DFT results

1. SrVO3(001)/BaTiO3(001)/SrRuO3(001) stack, listed top to bottom, with both electrodes SrO-terminated and tetragonal P4mm BaTiO3, short-circuited, 17 cation planes thick, ending in TiO2, cubic perovskite SrRuO3 and cubic perovskite SrVO3 strained to fit the film, abrupt single-domain model, polarized away from the top interface, at the interface that the polarization points away from: r²SCAN+rVV10 (remark: not checked against measurements) film–electrode spacing, measured from the outermost cations to the first electrode plane 2.00 Å, first-layer buckling of the electrode 0.11 Å, net charge of the nearer electrode half by Bader partitioning, normalised to interface area 1.81 e/nm², average Bader charge per O atom in the film's outermost O layer -1.31 e, signed distance from the film's outermost cation plane to its outermost oxygen atom (outward positive) 0.14 Å
2. adsorbed AlH(CH3)I on the Al/Cu-terminated (001) facet of the η2 phase of CuAl (lattice parameters a > c > b): detailed balance with unit sticking on rev-vdW-DF2 (remark: this method missed its lab check on binding energies) log10 k_des(200 °C) in s⁻¹ -4.8, log10 k_des(300 °C) in s⁻¹ -0.9, log10 k_des(400 °C) in s⁻¹ 1.8
3. amorphous InGaZnO_x (In/Ga/Zn molar ratio 10/1/1), O atom (of a hydroxyl; neighbours Zn at 1.93 Å (which has 5 O), In at 2.08 Å (6 O); H at 0.996 Å; 1.0 Å from the defect) at interstitial H (charge +1; as a hydroxyl; nearest metals In at 2.6 Å, In at 2.6 Å, Zn at 2.7 Å, In at 2.8 Å and In at 3.3 Å), broadening of 1 eV, energy axis shifted so the ZnO peak matches experiment: LAK with a full core hole on r²SCAN geometries (remark: not checked against measurements; a learned potential made the glass) O K-edge absorption cross section at the 1st of 3 peaks 0.84 Mb, peak absorption cross section at the oxygen K edge (2nd peak out of 3) 0.91 Mb, O K-edge XANES intensity at the top of peak 3 of 3 (as a cross section) 0.82 Mb
4. zinc-blende gallium monoarsenide, complex of gallium on the arsenic site and gallium on the arsenic site, charge -2, atom: As with 4 Ga at 2.40 to 2.46 Å, 3.9 Å from the defect: r²SCAN ΔSCF (remark: such values missed their lab check; one k-point can split like atoms by about 0.3 eV) As 3d core-level shift (CLS) referenced to the ideal bulk crystal -0.71 eV, As 3d BE shift due to initial-state effects, relative to the perfect lattice -0.69 eV, final-state contribution to the As 3d core-level shift relative to the perfect crystal -0.02 eV
5. hexagonal vanadium(III) nitride (VN) in P-6m2, no. 187, vacancy-mediated aluminum diffusion, initial configuration Al on N site plus V(N), ground-state pair has Al shifted to the V site: r²SCAN (remark: this method missed its lab check; a structure wasn't relaxed in its final electronic state; an upper bound) activation energy for diffusion with a frozen-in vacancy concentration 2.10 eV
6. a Ge dangling bond (backed by two Ge and one O) near the interface of Al2O3 on Ge(001), 0.9 Å into the Ge from interface 1, the upper (001) face of Ge against Al2O3, total charge 0, reaction: Ge• + HF → Ge-F + H: r²SCAN (remark: one path at one site in one model; the released atom ends up bonded, not free; not checked against measurements) apparent activation energy relative to the separated neutral dangling bond and gas-phase HF 0.35 eV
7. m-hafnium dioxide, substitutional silver impurity at the hafnium site, charge 0, spin 1/2, about C1 symmetry, nucleus: Hf with 7 O at 2.04 to 2.26 Å, 2.1 Å from the atom with the most spin: PBEsol on HSE06 geometries (remark: the isotropic part lacks core polarization) A_iso(¹⁷⁷Hf) -15.5 MHz, ¹⁷⁷Hf anisotropic hyperfine parameter b (A∥ = a + 2b) -0.52 MHz
8. α-aluminium oxide in R-3c, no. 167, substitutional lead impurity at the aluminum site, charge 0, spin 1/2, about C3 symmetry, nucleus: O with 4 Al at 1.81 to 2.01 Å, 4.21 Å from the atom with the most spin, mean of 3 alike: HSE06 Fermi contact hyperfine coupling a_iso of ¹⁷O -6.07 MHz, axial component of the ¹⁷O hyperfine tensor, (A∥ − A_iso)/2 -1.43 MHz, spin density integrated over the atom's Voronoi cell 0.008 electrons, site-projected net spin of s character (PAW sphere) 0.001 electrons, net p-electron spin within the atom's projector augmented-wave sphere 0.006 electrons
9. P_Si–H complex near the Si(001)/HfO2 interface, at a depth of 0.4 Å in Si, measured from interface 1 between its upper (001) face and HfO2: HSE06 (remark: one site in one model; the passivant doesn't stay bonded at the defect) net spin moment, q = -1 1 μB, highest Hirshfeld atomic spin density, on P, q = -1 0.51 μB
10. atomic F adsorbed on Si-terminated MnP-type RhSi(011) (axes b < a < c) precovered with 10.1 F per nm², 1.58 nm² cell: rev-vdW-DF2 (remark: the surface itself rearranges; the layer has a lower arrangement that the search missed; may include a further rebuilding of the surface) shortest F–Si bond length between adsorbate and surface 1.64 Å
11. amorphous InGaZnO_x (In/Ga/Zn molar ratio 5/1/6), In atom (bonded to 5 O; 3.99 Å from the defect) at an O vacancy holding two H (charge 0; as two H on metals; the missing O was bonded to 4 Zn; nearest metals Zn at 1.9 Å, Zn at 1.9 Å, Zn at 1.9 Å, Zn at 2.2 Å and Ga at 3.5 Å): r²SCAN (remark: such values missed their lab check, which had only other elements; a learned potential made the glass) ¹¹⁵In C_Q 201 MHz, quadrupolar asymmetry 0.79
12. TaN in Fm-3m, free-standing 0.61 nm diameter [100] nanowire, 12 atoms per repeat, as Ta6N6: RPBE on rescaled r²SCAN geometries (remark: partly reconstructed from the ideal cut) Fermi-level DOS per atom 0.393 states/(eV atom)
13. cubic columbium (Nb) in Im-3m, no. 229, substitutional-interstitial Ta-O pair (Ta on the Nb site), 108-site supercell, pair separation 2.04 Å, 4 common host neighbors, O coordinated by 5 Nb: r²SCAN (remark: not checked against measurements) binding energy of the complex (positive if association is favoured) -0.030 eV
14. BH2OC(CH3)(CHC(CH3)(O))(a) → BHOC(CH3)(CHC(CH3)(O))(a) + H(a) on rhodium(100): harmonic transition-state theory on RPBE//rev-vdW-DF2 (remark: a bond is so stretched that an adsorbate may be little more than its pieces) base-10 logarithm of the per-site reverse rate constant in s⁻¹ at 300 °C and unit coverages 7.0
15. m-zirconium oxide, complex of a substitutional nitrogen impurity at the oxygen site and a substitutional yttrium impurity at the zirconium site, charge -1, spin 1/2, on the O site with 4 Zr at a mean 2.21 Å, about C1 symmetry, nucleus: Y with 6 O at 2.15 to 2.34 Å and 1 N at 2.46 Å, part of the defect, 2.46 Å from the atom with the most spin: PBEsol on HSE06 geometries (remark: this charge is never the stable one; the isotropic part lacks core polarization) isotropic part of the ⁸⁹Y hyperfine tensor -8.38 MHz, axial component b of the ⁸⁹Y hyperfine tensor (where A∥ = a + 2b) -5.24 MHz
16. gaseous Mg(EtCp)(OH), name: (ethylcyclopentadienyl)(hydroxo)magnesium: ωB97M-V//ωB97X-D3(BJ) (remark: the ion is at best metastable) Mg(3s) character of the attached electron's orbital at the anion's equilibrium geometry 56 %, proportion of the added electron's orbital lying outside the occupied shells of the free atoms at the optimized anion geometry 34 %, r_rms (added-electron orbital, anion at its optimized geometry) 3.0 Å
17. α-Ga2O3 (R-3c) with F at 4.17% of the O positions and a dopant density of 2.6 × 10²¹ /cm³, host at its undoped r2SCAN lattice constants, with an ordered array of neutral impurities: r²SCAN (remark: not checked against measurements) average relative change in lattice parameter for an unconstrained cell 0.685 %, Δc/c upon cell relaxation 0.620 %, relative linear expansion perpendicular to c expected on cell optimization 0.717 %, linear lattice strain per unit dopant concentration 2.64 Å^3, theoretical bandgap shift caused solely by the dopants' lattice strain -0.231 eV
18. tetragonal InAlP2 in P-4m2, no. 115, interstitial manganese, μi = μi(pure element) for every species: rev-vdW-DF2 with HSE06 band edges (remark: a lower state may be missing; not checked against measurements) ΔHf (EF = E_VBM + Eg/2) 1.85 eV, q minimizing the formation energy E_f(q) at EF = Eg/2 above the VBM 1 e
19. the reaction MoCl5* → MoCl4* + Cl* on Si-terminated tetragonal MoSi2(112) precovered with 5.6 I per nm², 1.24 nm² cell: harmonic transition-state theory on optB88-vdW//rev-vdW-DF2 (remark: the same calculation in rev-vdW-DF2 missed its lab check on clean surfaces' barriers; the surface itself rearranges; the layer rearranges into a higher form than its reference, and a lower one may exist; the search may have missed a lower arrangement of the layer; any barrier to entering the layer is left out) log10(sr) at 300 °C, with sr the reactive sticking coefficient without blocking by the layer 0.0
20. WN in Pm-3m, Cl trapped at a vacancy of W: PBEsol on rescaled r²SCAN geometries (remark: not checked against measurements; the lowest interstitial has a host atom off its site, which may take a high barrier to reach; in the undisturbed crystal it would dissolve less, bind to vacancies much more strongly and perhaps move faster) log₁₀ cv for 50% Cl trapping at 100 °C (cv in vacancies per host atom) -55.6, log₁₀ cv for 50% Cl trapping at 400 °C (cv in vacancies per host atom) -31.0, log₁₀ cv for 50% Cl trapping at 800 °C (cv in vacancies per host atom) -19.5
21. β-gallia in C2/m, no. 12, complex of a substitutional fluorine impurity at the oxygen site and the gallium vacancy, 4 O around the Ga site (mean 1.84 Å) and 3 Ga around the O site (mean 1.91 Å), M = 2 μ_B for charge 0, 1 μ_B for charge -1: HSE06 (0/1−) level relative to the valence band maximum 1.20 eV, (0/1−) level's depth below the conduction band minimum 3.01 eV
22. Si2Cl6* dissociation to 2 SiCl3* on the Si termination of CoSi2(111), precovered with 8.1 Cl per nm², simulation cell of 1.12 nm² in the surface plane: optB88-vdW//rev-vdW-DF2 (remark: the same calculation in rev-vdW-DF2 missed its lab check on clean surfaces' barriers; the surface itself rearranges; the barrier may be too high, as the path starts above the reactants' lowest state; the layer rearranges into a higher form than its reference, and a lower one may exist; only an estimate, as no saddle converged; further bonds break past the saddle) ETS − EIS, with the adsorbed reactant as initial state 5.90 eV
23. Ti(OH)3–OTi(OH)3 + H3O⁺(aq) (Ti–O acid hydrolysis, TiO2 cluster model), microsolvated by 4 additional H2O, c(etchant) = 1 mol/L, bond hydrolysis: r²SCAN-D4/SMD//B3LYP-D4 (remark: this method missed its lab check; the change with temperature is unreliable; the metal has fewer neighbors than in many solids, so may react far more easily than its film; the metal may hold too few waters; ωB97M-V's barriers on metals are below measured ones; forms with a further bridge, which can be much lower, were left out) decadic logarithm of the Eyring–Polanyi rate per bond in s⁻¹ at 80 °C with etchant at 1 mol dm⁻³ 4.6, decadic logarithm of the Eyring–Polanyi rate per bond in s⁻¹ at 160 °C with etchant at 1 mol dm⁻³ 6.1
24. wurtzite CaO with 1 Be for Ca in 16 formula units, stress-free, space group P1: r²SCAN+rVV10 (remark: not checked against measurements; the wurtzite cell's phonons weren't tested) smallest lattice constant 3.841 Å, length of the intermediate cell axis 3.967 Å, longest unit-cell edge 4.746 Å, volume per f.u. 31.76 Å^3, largest displacement magnitude u_max from ideal positions 1.34 Å